Relaxed structures from a DFT study of Si on Hf's site near the interface of Hf0.5Zr0.5O2/SiO2 on Si(001)

They can include metastable forms and reference structures, such as a clean host or a free molecule. Learned potentials proposed many of the starting structures, and made any amorphous part.

A periodic cell (H4Hf16O130Si123Zr16), relaxed in r2SCAN:
289
Lattice="10.8885 0 0 0 10.8885 0 1.0861 -0.355 38.0228" pbc="T T T"
O 2.853 2.726 0.143
O 8.317 8.109 0.196
Si 4.033 3.851 0.287
Si 9.46 9.266 0.263
Si 1.589 1.731 0.41
Si 2.006 7.05 0.373
Si 4.106 9.392 0.432
Si 7.199 6.966 0.484
Si 7.508 1.792 0.562
Si 9.177 3.57 0.605
Si 0.236 8.137 1.544
Si 2.817 0.049 1.621
Si 8.474 0.011 1.715
Si 5.668 2.768 1.654
Si 3.02 5.455 1.72
Si 5.63 8.181 1.746
Si 8.298 5.375 1.795
Si 0.094 2.751 1.854
Si 4.263 1.368 2.984
Si 9.776 6.781 3
Si 1.522 9.519 3.005
Si 1.552 4.145 3.074
Si 4.334 6.791 3.133
Si 7.027 9.559 3.053
Si 9.774 1.282 3.198
Si 6.919 4.089 3.163
Si 5.616 0.008 4.393
Si 2.916 2.724 4.386
Si 0.2 5.471 4.448
Si 8.393 8.149 4.377
Si 2.901 8.172 4.395
Si 8.337 2.688 4.451
Si 5.632 5.448 4.541
Si 0.242 10.819 4.502
Si 6.967 1.341 5.797
Si 1.593 1.353 5.8
Si 4.237 4.062 5.816
Si 9.72 4.071 5.79
Si 1.554 6.825 5.794
Si 7.044 6.816 5.815
Si 4.272 9.523 5.777
Si 9.721 9.477 5.809
Si 8.344 -0.031 7.132
Si 2.933 -0.006 7.175
Si 5.616 2.705 7.156
Si 11.085 2.702 7.15
Si 2.891 5.447 7.152
Si 8.374 5.425 7.18
Si 11.076 8.134 7.18
Si 5.645 8.165 7.154
Si 9.697 1.332 8.497
Si 4.292 1.353 8.547
Si 1.543 4.087 8.516
Si 6.979 4.055 8.518
Si 4.276 6.781 8.513
Si 1.55 9.502 8.519
Si 7.01 9.515 8.529
Si 9.725 6.78 8.559
Si 11.033 -0.054 9.856
Si 5.673 -0.005 9.892
Si 8.323 2.675 9.874
Si 2.928 2.751 9.87
Si 5.623 5.412 9.889
Si 11.072 5.408 9.912
Si 2.927 8.149 9.878
Si 8.345 8.139 9.911
Si 1.528 1.349 11.113
Si 9.656 4.046 11.228
Si 1.561 6.786 11.243
Si 4.33 9.504 11.22
Si 7.004 1.328 11.317
Si 4.294 4.07 11.309
Si 6.967 6.768 11.261
Si 9.684 9.501 11.3
Si 2.942 0.05 12.43
Si 11.017 2.616 12.482
Si 8.308 5.4 12.627
Si 2.93 5.475 12.638
Si 11.083 8.129 12.613
Si 8.304 -0.072 12.729
Si 5.657 2.692 12.701
Si 5.651 8.143 12.653
Si 1.489 4.004 13.751
Si 1.647 9.567 13.772
Si 4.25 1.276 13.966
Si 9.741 1.284 13.995
Si 9.705 6.761 13.969
Si 6.993 4.054 14.111
Si 4.23 6.876 14.072
Si 6.971 9.444 14.176
Si 2.594 2.484 15.102
Si 10.895 5.126 15.132
Si 0.537 0.144 15.191
Si 3.258 8.73 15.244
Si 8.69 2.889 15.328
Si 5.821 5.727 15.349
Si 5.068 10.36 15.27
Si 8.209 7.81 15.475
O 1.544 1.352 15.649
O 9.814 4.024 15.763
O 7.029 6.732 15.803
H 0.804 5.765 16.201
O 3.02 3.315 16.435
O 11.174 10.199 16.585
H 5.344 -0.101 16.673
O 8.179 2.12 16.694
O 2.47 8.602 16.71
O 5.07 5.385 16.756
O 8.889 8.089 16.954
Si 1.264 9.317 17.551
O 6.449 3.54 17.926
Si 2.555 3.371 17.984
O 9.977 5.899 18.014
O 1.035 3.974 18.112
Si 7.827 2.722 18.167
Si 5.28 4.635 18.161
Si 9.754 7.494 18.2
O 11.207 8.204 18.243
O 2.624 1.88 18.581
O 9.203 3.478 18.617
O 3.797 4.184 18.675
Si 10.482 4.508 18.701
O 1.945 10.229 18.7
O 7.361 1.655 19.293
O 5.922 5.574 19.315
Si 2.007 0.735 19.52
O 8.966 7.776 19.618
O 11.387 1.227 19.882
O 6.591 10.132 20.114
O 10.754 4.805 20.256
Si 7.495 0.553 20.458
O 9.079 0.266 20.551
Si 6.4 5.215 20.826
O 2.865 0.572 20.873
Si 10.377 1.037 21.108
O 7.851 4.58 21.087
Si 9.202 8.043 21.204
Hf 5.961 8.752 21.374
O 5.322 4.171 21.472
O 6.365 6.702 21.496
O 10.39 9.005 21.53
O 3.254 5.739 21.716
O 10.035 2.433 21.911
Zr 9.748 4.492 21.879
O 4.088 8.236 21.881
O 7.106 1.052 21.988
O 7.86 8.62 22.034
O 9.352 6.653 22.072
O 2.942 3.107 22.193
Si 3.933 4.363 22.24
O 1.503 7.655 22.217
O 11.063 0.313 22.384
Si 2.979 7.168 22.404
O 5.139 10.4 22.501
Hf 3.148 1.038 22.756
Si 6.157 0.626 23.227
O 11.345 4.786 23.197
Zr 11.524 9.239 23.162
O 2.53 9.964 23.317
Zr 7.644 6.733 23.377
O 5.072 1.84 23.529
O 1.667 1.826 23.8
O 6.489 5.127 23.824
O 3.901 4.581 23.897
O 8.888 4.989 23.946
Hf 10.482 1.581 24.028
O 5.885 7.787 24.011
O 3.349 7.211 24.069
O 8.619 2.186 24.21
Zr 4.327 9.224 24.154
Hf 1.901 3.835 24.267
O 6.522 10.553 24.502
O 11.5 7.856 24.748
Zr 10.475 6.046 24.798
O 8.776 7.541 24.834
O 10.689 10.635 24.799
Zr 7.549 3.641 25.03
Hf 5.071 5.998 25.015
O 3.835 0.286 25.078
O 11.097 3.112 25.348
O 1.437 5.497 25.522
Zr 4.644 2.246 25.737
O 6.624 1.851 25.778
O 2.783 3.034 25.982
O 5.593 4.135 25.953
Hf 2.171 7.331 26.095
O 3.741 8.772 26.063
O 6.716 6.398 26.332
O 8.686 9.793 26.526
Zr 6.968 -0.062 26.608
O 3.797 6.082 26.551
O 9.817 6.049 26.664
Hf 8.337 7.661 26.834
Hf 10.594 10.457 26.842
O 1.527 0.8 26.903
O 1.33 9.147 26.944
O 8.046 3.847 26.955
Zr 3.091 10.505 26.98
O 9.991 1.486 27.109
Hf 0.996 2.746 27.237
O 4.728 0.947 27.386
O 6.486 8.996 27.507
Zr 6.532 4.984 27.902
O 1.925 6.895 28.117
O 10 7.985 28.092
O 7.347 1.116 28.22
O 10.432 3.963 28.262
Hf 8.909 2.554 28.412
O 2.281 3.82 28.401
O 4.945 3.737 28.494
Zr 3.429 5.514 28.567
O 8.05 6.247 28.583
Hf 9.979 5.902 28.816
O 5.254 6.511 28.873
O 2.85 9.73 28.944
O 10.662 10.37 28.933
Zr 0.87 8.546 29.062
Zr 5.647 1.899 29.236
O 0.963 1.899 29.407
O 7.32 3.483 29.44
Hf 5.799 8.462 29.37
O 5.449 10.575 29.746
O 3.757 1.554 29.938
O 11.094 6.966 30.194
O 9.297 1.927 30.316
Hf 2.388 3.005 30.276
O 7.401 8.296 30.376
O 2.967 5.138 30.456
Hf 3.644 10.421 30.602
Zr 10.913 0.536 30.652
O 9.561 4.726 30.796
O 4.473 8.54 30.944
O 0.952 9.4 30.974
O 5.857 2.554 31.308
Zr 7.94 3.28 31.454
O 2 0.906 31.675
O 1.062 3.738 31.7
Si 10.59 4.555 32.021
Si 7.725 8.463 31.951
O 7.1 4.985 32.131
O 3.509 3.394 32.158
O 9.189 7.908 32.222
Hf 11.179 7.909 32.217
O 2.421 7.257 32.314
O 9.899 0.146 32.363
O 7.477 10.005 32.353
Zr 2.534 5.219 32.545
Si 4.855 2.634 32.591
O 7.82 1.747 32.7
O 11.236 5.862 32.707
O 6.535 7.64 32.786
O 3.237 9.876 32.767
Si 8.418 0.283 32.992
O 4.301 1.145 32.971
O 4.761 5.993 33.021
Hf 4.092 7.994 32.997
Si 2.782 0.514 33.069
O 9.786 3.633 33.13
Si 6.409 5.996 33.148
O 5.455 3.355 33.928
O 11.198 8.761 34.008
O 1.949 0.809 34.386
O 2.463 5.25 34.506
O 8.257 0.092 34.612
O 7.212 5.89 34.566
Si 10 3.469 34.789
O 3.449 7.667 34.872
O 11.526 2.915 35.139
O 8.81 2.531 35.318
O 9.281 7.493 35.322
O 3.499 2.571 35.41
O 9.651 4.938 35.356
Si 10.771 8.176 35.441
Si 1.969 1.984 35.515
Si 5.125 2.83 35.453
Si 8.503 6.089 35.543
Si 2.479 6.516 35.516
Si 7.824 1.271 35.628
O 6.213 1.605 35.598
O 11.858 7.035 35.808
O 5.445 3.825 36.71
O 10.808 9.248 36.694
O 1.869 1.29 36.979
O 2.896 5.926 36.975
O 7.873 6.012 37.041
O 8.172 0.805 37.127
H 5.846 9.612 37.249
H 10.748 3.634 37.297
O 4.106 7.907 37.977

A periodic cell (H4Hf16O130Si123Zr16, charge -1, net moment 1 μB), relaxed in r2SCAN:
289
Lattice="10.8885 0 0 0 10.8885 0 1.0861 -0.355 38.0228" pbc="T T T"
O 2.861 2.734 0.136
O 8.323 8.117 0.215
Si 4.04 3.858 0.314
Si 9.475 9.263 0.307
Si 1.61 1.723 0.417
Si 2.017 7.033 0.415
Si 4.109 9.376 0.432
Si 7.224 6.961 0.533
Si 7.52 1.791 0.591
Si 9.186 3.57 0.617
Si 2.836 0.047 1.62
Si 0.25 8.134 1.569
Si 8.488 0.016 1.74
Si 5.678 2.776 1.664
Si 0.111 2.752 1.849
Si 8.324 5.375 1.823
Si 3.037 5.454 1.756
Si 5.638 8.185 1.754
Si 4.269 1.377 2.986
Si 9.789 6.79 3.023
Si 1.533 9.533 3.008
Si 1.554 4.149 3.084
Si 7.03 9.569 3.061
Si 9.788 1.298 3.207
Si 6.924 4.101 3.172
Si 4.346 6.807 3.15
Si 5.622 0.025 4.389
Si 2.921 2.734 4.381
Si 8.344 2.705 4.442
Si 2.908 8.193 4.39
Si 8.399 8.163 4.377
Si 0.211 5.483 4.454
Si 5.643 5.466 4.543
Si 0.257 10.835 4.495
Si 1.596 1.372 5.793
Si 6.972 1.366 5.782
Si 4.238 4.082 5.802
Si 9.718 4.091 5.781
Si 7.048 6.838 5.811
Si 1.561 6.851 5.783
Si 4.272 9.546 5.768
Si 9.728 9.502 5.794
Si 8.351 0 7.1
Si 5.62 2.729 7.127
Si 11.085 2.728 7.124
Si 2.898 5.477 7.124
Si 5.645 8.192 7.13
Si 2.934 0.017 7.156
Si 8.376 5.45 7.16
Si 11.08 8.162 7.154
Si 4.291 1.384 8.513
Si 9.691 1.37 8.468
Si 1.54 4.125 8.472
Si 6.971 4.088 8.487
Si 4.272 6.815 8.486
Si 9.723 6.817 8.524
Si 1.548 9.532 8.494
Si 7.013 9.551 8.484
Si 5.675 0.025 9.836
Si 11.027 -0.015 9.808
Si 8.315 2.717 9.833
Si 2.928 2.796 9.807
Si 5.62 5.45 9.848
Si 2.925 8.182 9.841
Si 11.072 5.45 9.856
Si 8.34 8.181 9.854
Si 1.526 1.403 11.039
Si 9.643 4.112 11.165
Si 1.551 6.82 11.197
Si 6.962 6.821 11.204
Si 4.341 9.537 11.166
Si 9.667 9.547 11.241
Si 6.985 1.368 11.262
Si 4.282 4.109 11.255
Si 2.961 0.116 12.327
Si 11.009 2.679 12.382
Si 11.066 8.177 12.539
Si 5.638 2.736 12.637
Si 2.921 5.508 12.583
Si 8.309 5.478 12.561
Si 5.645 8.176 12.606
Si 8.28 -0.031 12.659
Si 1.651 9.633 13.63
Si 1.463 4.047 13.685
Si 4.222 1.33 13.908
Si 9.717 1.366 13.869
Si 9.685 6.847 13.929
Si 6.977 4.127 14.008
Si 4.214 6.905 14.021
Si 6.949 9.498 14.123
Si 0.496 0.195 15.01
Si 2.542 2.513 15.037
Si 10.88 5.2 15.052
Si 3.226 8.779 15.122
Si 8.677 2.982 15.193
Si 5.032 10.406 15.196
Si 5.811 5.756 15.3
Si 8.17 7.882 15.446
O 1.5 1.363 15.594
O 9.795 4.099 15.681
O 7.005 6.78 15.734
H 0.775 5.837 16.133
O 11.006 10.129 16.299
O 2.976 3.382 16.351
O 8.123 2.223 16.544
H 5.296 -0.072 16.607
O 2.383 8.628 16.558
O 5.137 5.36 16.732
O 8.765 8.155 16.97
Si 1.124 9.336 17.307
Si 2.499 3.489 17.89
O 6.404 3.485 18.023
O 1.002 4.144 18.006
O 9.875 5.966 17.993
Si 7.84 2.736 18.05
O 11.15 8.232 18.1
Si 5.284 4.648 18.165
Si 9.685 7.562 18.172
O 1.694 10.387 18.373
O 2.427 2.006 18.483
O 9.183 3.531 18.51
O 3.763 4.236 18.615
Si 10.435 4.578 18.623
O 7.585 1.513 19.067
Si 1.749 0.807 19.284
O 5.917 5.6 19.316
O 9.042 7.869 19.658
O 11.155 1.31 19.793
O 10.716 4.797 20.194
O 6.557 10.276 20.271
Si 7.481 0.711 20.444
O 2.6 0.479 20.587
O 8.993 0.302 20.86
Si 6.366 5.306 20.853
O 7.832 4.681 21.146
Si 10.341 1.112 21.164
Si 9.332 8.087 21.245
O 5.263 4.239 21.454
O 6.384 6.81 21.505
Hf 6.129 8.922 21.612
O 10.507 9.074 21.578
O 6.96 1.598 21.719
O 3.474 6.019 21.769
Zr 9.762 4.568 21.853
O 10.029 2.49 22.017
O 2.655 3.43 22.11
O 9.475 6.681 22.088
O 4.23 8.569 22.113
O 8.033 8.626 22.127
Si 3.858 4.496 22.196
O 1.672 7.81 22.28
O 11.255 0.446 22.351
Hf 2.608 1.09 22.434
O 4.467 1.528 22.511
Si 3.165 7.401 22.529
Si 5.961 1.204 22.927
O 5.967 10.435 23.035
O 11.319 4.894 23.217
Zr 0.725 9.296 23.234
Zr 7.685 6.754 23.384
O 2.573 10.154 23.391
O 6.459 5.163 23.747
O 1.592 2.008 23.888
O 3.896 4.616 23.877
O 8.875 4.989 23.958
Hf 10.476 1.657 24.129
O 5.996 7.784 24.086
Hf 1.903 3.954 24.238
O 3.46 7.327 24.187
O 6.085 2.06 24.328
O 8.622 2.154 24.366
Zr 4.531 9.481 24.399
O 10.656 -0.219 24.822
Zr 10.497 6.06 24.836
O 11.552 7.892 24.786
Zr 7.502 3.671 24.888
O 8.864 7.52 24.86
Hf 5.099 6.033 24.988
O 3.764 0.463 25.24
O 11.052 3.249 25.412
O 1.499 5.566 25.541
O 5.994 10.162 25.635
Zr 4.533 2.274 25.866
O 5.629 4.063 25.938
O 2.771 3.112 26.004
Hf 2.21 7.393 26.145
O 3.697 8.858 26.21
O 6.828 6.251 26.256
O 3.887 6.123 26.607
O 9.879 5.982 26.715
O 8.63 9.719 26.799
O 1.486 0.838 26.943
O 7.955 3.626 26.891
Hf 8.415 7.564 26.87
Hf 10.516 10.459 26.876
O 1.275 9.169 27.027
O 9.997 1.501 27.133
Zr 3.059 10.571 27.084
Hf 0.959 2.768 27.24
Zr 6.701 10.351 27.37
O 4.783 1.052 27.503
Zr 6.566 4.919 27.818
O 6.711 8.389 27.802
O 1.955 6.895 28.174
O 10.008 7.876 28.206
O 7.311 1.186 28.316
O 10.426 3.932 28.322
Hf 8.902 2.535 28.433
O 4.918 3.686 28.391
O 2.291 3.724 28.465
Zr 3.38 5.438 28.562
O 8.07 6.107 28.596
Hf 10.001 5.855 28.908
O 5.261 6.231 29.003
O 10.601 10.352 28.977
Zr 11.714 8.532 29.133
O 2.712 9.775 29.087
Zr 5.675 2.079 29.243
O 5.481 10.135 29.352
O 0.966 1.852 29.481
O 7.324 3.539 29.464
Hf 5.913 8.028 29.598
O 3.902 1.451 30.035
O 11.128 6.914 30.288
O 9.273 1.922 30.355
Hf 2.416 2.887 30.353
O 3.015 5.037 30.49
O 7.529 8.035 30.6
Hf 3.811 10.302 30.566
Zr 10.906 0.5 30.703
O 9.584 4.708 30.851
O 4.556 8.435 31.052
O 11.706 9.371 31.059
O 5.867 2.637 31.338
Zr 7.959 3.286 31.496
O 2.044 0.879 31.673
O 1.083 3.688 31.723
Si 10.619 4.506 32.066
Si 7.782 8.396 32.147
O 7.148 5.014 32.187
O 3.499 3.324 32.25
Hf 11.21 7.859 32.308
O 9.905 0.199 32.445
O 2.455 7.223 32.373
O 7.514 9.977 32.355
O 9.233 7.865 32.489
Si 4.888 2.619 32.643
Zr 2.555 5.177 32.572
O 7.768 1.73 32.718
O 3.304 9.844 32.734
O 11.279 5.794 32.769
Si 8.407 0.287 33.028
Si 2.851 0.486 33.047
O 4.386 1.101 32.983
O 6.553 7.64 32.992
O 4.791 5.964 33.08
Hf 4.105 7.954 33.119
O 9.796 3.582 33.156
Si 6.437 5.965 33.249
O 5.49 3.351 33.97
O 11.288 8.723 34.091
O 2.025 0.769 34.374
O 2.491 5.216 34.538
O 8.213 0.068 34.639
O 7.242 5.812 34.653
Si 10.023 3.419 34.819
O 3.444 7.628 34.959
O 11.549 2.853 35.136
O 8.822 2.491 35.335
O 3.519 2.559 35.416
O 9.694 4.893 35.38
O 9.315 7.452 35.376
Si 2.005 1.936 35.515
Si 5.139 2.832 35.496
Si 10.806 8.137 35.508
O 6.215 1.6 35.649
Si 8.549 6.042 35.605
Si 2.479 6.452 35.582
Si 7.82 1.249 35.671
O 11.861 6.968 35.88
O 5.453 3.842 36.733
O 10.843 9.229 36.734
O 1.904 1.246 36.976
O 2.91 5.867 37.032
O 7.923 5.965 37.097
O 8.183 0.78 37.16
H 5.837 9.584 37.235
H 10.746 3.63 37.302
O 4.106 7.888 37.982

A periodic cell (H4Hf16O130Si123Zr16, charge -1, net moment 1 μB), relaxed in r2SCAN:
289
Lattice="10.8885 0 0 0 10.8885 0 1.0861 -0.355 38.0228" pbc="T T T"
O 2.855 2.747 0.177
O 8.319 8.129 0.231
Si 4.032 3.876 0.292
Si 9.459 9.289 0.272
Si 1.591 1.749 0.426
Si 2.01 7.072 0.383
Si 4.116 9.413 0.438
Si 7.2 6.983 0.501
Si 7.51 1.811 0.573
Si 9.185 3.59 0.614
Si 0.243 8.164 1.548
Si 2.829 0.07 1.627
Si 8.482 0.035 1.727
Si 5.675 2.797 1.659
Si 3.027 5.479 1.73
Si 8.309 5.395 1.805
Si 5.638 8.206 1.758
Si 0.101 2.774 1.869
Si 4.276 1.392 2.988
Si 9.789 6.805 3.004
Si 1.534 9.54 3.007
Si 1.563 4.168 3.081
Si 4.345 6.812 3.14
Si 7.038 9.582 3.061
Si 9.785 1.303 3.208
Si 6.931 4.111 3.169
Si 5.63 0.033 4.397
Si 2.93 2.747 4.389
Si 2.914 8.196 4.397
Si 8.408 8.172 4.381
Si 8.349 2.711 4.455
Si 0.214 5.497 4.452
Si 5.647 5.472 4.545
Si 0.26 10.842 4.503
Si 1.609 1.374 5.8
Si 6.983 1.364 5.798
Si 4.254 4.085 5.816
Si 9.735 4.094 5.789
Si 1.572 6.849 5.795
Si 7.061 6.838 5.816
Si 4.287 9.544 5.777
Si 9.741 9.501 5.808
Si 8.366 -0.005 7.128
Si 0.214 2.726 7.147
Si 2.913 5.474 7.149
Si 2.95 0.015 7.173
Si 5.635 2.728 7.154
Si 8.392 5.448 7.178
Si 0.208 8.159 7.177
Si 5.663 8.188 7.152
Si 4.315 1.371 8.538
Si 9.717 1.358 8.497
Si 1.566 4.112 8.503
Si 6.998 4.078 8.515
Si 4.299 6.804 8.514
Si 9.748 6.803 8.55
Si 1.572 9.524 8.518
Si 7.035 9.537 8.517
Si 2.955 2.778 9.849
Si 5.701 0.015 9.877
Si 11.054 -0.03 9.85
Si 8.342 2.701 9.874
Si 5.65 5.435 9.889
Si 11.097 5.433 9.897
Si 2.952 8.172 9.879
Si 8.368 8.161 9.896
Si 1.558 1.38 11.088
Si 9.68 4.082 11.215
Si 1.584 6.802 11.234
Si 4.372 9.523 11.211
Si 7.019 1.347 11.31
Si 4.319 4.083 11.297
Si 7.003 6.792 11.255
Si 9.7 9.522 11.287
Si 2.991 0.094 12.393
Si 11.044 2.648 12.449
Si 8.348 5.439 12.629
Si 2.956 5.483 12.622
Si 11.104 8.151 12.592
Si 8.317 -0.056 12.717
Si 5.676 2.709 12.7
Si 5.692 8.158 12.653
Si 1.511 4.019 13.737
Si 1.692 9.599 13.694
Si 9.768 1.315 13.943
Si 4.265 1.298 13.976
Si 9.744 6.803 13.986
Si 4.272 6.864 14.05
Si 7.03 4.073 14.089
Si 7 9.464 14.189
Si 0.556 0.152 15.106
Si 2.592 2.5 15.11
Si 10.935 5.154 15.128
Si 3.271 8.711 15.166
Si 8.731 2.912 15.294
Si 5.071 10.361 15.261
Si 5.864 5.723 15.351
Si 8.245 7.838 15.514
O 1.546 1.347 15.639
O 9.844 4.051 15.726
O 7.057 6.754 15.767
H 0.839 5.769 16.213
O 2.994 3.386 16.409
O 11.116 10.106 16.413
O 8.231 2.133 16.645
O 2.413 8.493 16.571
H 5.33 -0.116 16.671
O 5.172 5.357 16.773
O 8.869 8.07 17.021
Si 1.237 9.272 17.398
Si 2.598 3.409 17.988
O 6.506 3.479 17.964
Si 7.915 2.691 18.148
O 10.012 5.909 18.066
O 1.092 4.024 18.169
Si 5.366 4.608 18.19
O 11.22 8.219 18.207
Si 9.775 7.498 18.262
O 1.969 10.275 18.4
O 2.685 1.891 18.488
O 9.275 3.475 18.575
O 3.863 4.191 18.659
Si 10.524 4.52 18.762
O 7.552 1.546 19.211
Si 2.049 0.692 19.341
O 6.016 5.535 19.345
O 9.07 7.808 19.704
O 11.437 1.199 19.754
O 6.777 10.033 19.966
O 10.744 4.786 20.324
Si 7.623 0.457 20.399
O 2.909 0.318 20.631
O 9.209 0.236 20.661
Si 6.451 5.123 20.874
Si 10.552 1.021 21.083
O 7.889 4.445 21.107
Hf 5.967 8.613 21.129
Si 9.217 8.042 21.321
O 4.142 7.897 21.376
O 5.333 4.13 21.476
O 3.058 2.869 21.617
O 6.473 6.596 21.552
O 3.107 5.534 21.799
O 10.347 9.039 21.765
O 7.066 1.009 21.852
O 10.181 2.393 21.907
Zr 9.747 4.465 21.966
O 7.813 8.569 22.036
Si 3.859 4.14 22.122
O 9.371 6.623 22.131
O 1.624 7.689 22.171
O 11.496 0.373 22.264
Si 3.084 7.082 22.291
O 5.26 10.058 22.319
Hf 2.915 1.019 22.473
Si 6.061 0.457 22.984
Zr 0.839 9.227 23.184
O 4.85 1.526 23.279
O 11.293 4.794 23.324
O 2.74 9.961 23.344
Zr 7.589 6.737 23.428
O 1.76 2.095 23.727
O 3.849 4.169 23.826
O 6.424 5.075 23.827
O 3.496 7.124 23.938
Hf 10.611 1.67 24.01
O 8.826 5.033 23.994
O 8.751 2.293 24.185
O 5.933 7.729 24.196
O 6.461 10.518 24.346
Zr 4.545 9.317 24.37
Hf 1.857 3.993 24.524
O 10.792 -0.165 24.76
Zr 10.387 6.137 24.832
O 11.546 7.89 24.751
O 8.772 7.579 24.862
Zr 7.508 3.615 25.021
Hf 5.036 5.943 25.026
O 3.803 0.3 25.248
O 6.508 1.831 25.528
Zr 4.506 2.247 25.532
O 11.107 3.068 25.452
O 1.31 5.567 25.683
O 5.525 4.104 25.999
O 2.737 3.077 26.138
O 3.655 8.749 26.141
Hf 2.13 7.381 26.191
O 6.675 6.365 26.337
O 8.647 9.828 26.428
Zr 6.861 -0.065 26.469
O 3.719 6.048 26.549
O 9.737 6.047 26.691
Hf 10.543 10.473 26.808
Hf 8.264 7.705 26.855
O 1.506 0.796 26.981
O 7.969 3.806 26.952
O 1.262 9.163 27
Zr 3.099 10.544 27.067
O 9.966 1.478 27.159
O 4.638 1.166 27.4
Hf 0.953 2.721 27.362
O 6.595 8.933 27.567
Zr 6.473 4.985 27.903
O 7.239 1.157 28.12
O 9.921 7.993 28.107
O 1.903 6.943 28.192
O 10.338 3.95 28.305
Hf 8.815 2.52 28.398
O 2.181 3.873 28.51
O 4.865 3.847 28.598
Zr 3.402 5.534 28.621
O 7.977 6.236 28.621
Hf 9.9 5.895 28.825
O 5.201 6.563 28.874
O 10.587 10.388 28.934
O 2.747 9.74 29.038
Zr 11.668 8.569 29.088
Zr 5.565 1.934 29.153
O 7.25 3.48 29.44
Hf 5.82 8.469 29.383
O 0.925 1.902 29.468
O 5.383 10.552 29.654
O 3.721 1.553 29.989
O 11 6.971 30.223
O 9.207 1.9 30.319
Hf 2.362 3.008 30.335
O 7.395 8.293 30.441
O 2.958 5.158 30.527
Hf 3.633 10.422 30.628
Zr 10.842 0.532 30.662
O 9.499 4.706 30.843
O 4.49 8.563 30.998
O 11.712 9.407 31.011
O 5.805 2.56 31.32
Zr 7.866 3.271 31.442
O 1.951 0.9 31.709
O 1.021 3.743 31.735
Si 7.68 8.471 32.015
Si 10.539 4.546 32.055
O 3.456 3.388 32.225
O 7.06 4.986 32.165
Hf 11.118 7.897 32.233
O 2.376 7.265 32.338
O 9.133 7.912 32.329
O 9.848 0.171 32.401
O 7.421 10.017 32.404
Si 4.819 2.628 32.606
Zr 2.483 5.226 32.571
O 7.764 1.767 32.744
O 11.185 5.855 32.741
O 6.488 7.644 32.845
O 3.193 9.871 32.8
Si 8.368 0.304 33.019
O 4.266 1.139 33.002
Hf 4.059 7.996 33.004
Si 2.742 0.51 33.089
O 4.724 5.991 33.069
O 9.764 3.62 33.181
Si 6.371 5.995 33.182
O 5.431 3.346 33.948
O 11.188 8.756 34.035
O 1.928 0.811 34.422
O 2.418 5.261 34.545
O 8.225 0.105 34.647
O 7.191 5.887 34.599
Si 9.978 3.472 34.823
O 3.422 7.685 34.904
O 11.502 2.916 35.189
O 8.79 2.543 35.381
O 9.635 4.943 35.399
O 9.264 7.5 35.367
Si 1.95 1.989 35.539
O 3.477 2.582 35.453
Si 5.103 2.84 35.468
Si 2.457 6.532 35.537
Si 10.757 8.183 35.463
Si 8.485 6.094 35.564
Si 7.8 1.283 35.659
O 6.189 1.618 35.652
O 11.841 7.055 35.875
O 5.428 3.849 36.72
O 10.787 9.275 36.708
O 1.861 1.296 37.011
O 2.893 5.939 37
O 7.858 6.026 37.071
O 8.152 0.803 37.16
H 10.771 3.665 37.318
H 5.856 9.63 37.254
O 4.115 7.926 37.997
